Computed values

formula, space group, case, theory, result
monoclinic Ti4Mo3, "Cm, monoclinic", P = 15 GPa, r2SCAN, first-shell Mo bond distance (max.) 3.236 angstrom; ΔV/V_0 -7.736 %
monoclinic RuMo3, "P21/m, monoclinic", P = 12 GPa, r2SCAN, first-shell Mo bond distance (max.) 2.941 angstrom; ΔV/V_0 -4.039 %
monoclinic Mo3SSe5, "Cm, monoclinic", -0.75% (001) biaxial strain, r²SCAN+D3(BJ), first-shell Mo bond distance (max.) 2.535 angstrom; strain perpendicular to the (001) plane 0.228 %
monoclinic NbMoCo, "Cm, monoclinic", P = 2.5 GPa, r2SCAN, first-shell Mo bond distance (max.) 3.074 angstrom; ΔV/V_0 -1.125 %
orthorhombic Ta2TiMoSi4, "Pmm2, orthorhombic", -1% strain applied along the [010] axis, r2SCAN, first-shell Mo bond distance (max.) 2.572 angstrom; mean transverse strain ε_trans 0.486 %
orthorhombic MgTeMoO6, "P21212, orthorhombic", +3% (001) biaxial strain, r²SCAN+rVV10, first-shell Mo bond distance (max.) 1.879 angstrom; strain perpendicular to the (001) plane -1.528 %
monoclinic TiMoReS6, "Cm, monoclinic", +2.4% strain applied along the [100] axis, r²SCAN+D3(BJ), first-shell Mo bond distance (max.) 2.401 angstrom; mean transverse strain ε_trans -0.616 %
orthorhombic SrMoO3, -, +1.5% strain applied along the [001] axis, PBEsol, first-shell Mo bond distance (max.) 1.983 angstrom; mean transverse strain ε_trans -0.528 %
Mo3Pt3Co2, Pmm2, -, PBEsol, first-shell Mo bond distance (max.) 2.861 angstrom
orthorhombic CuNbMo14, "Cmmm, orthorhombic", P = 8 GPa, r2SCAN, first-shell Mo bond distance (max.) 3.169 angstrom; ΔV/V_0 -2.882 %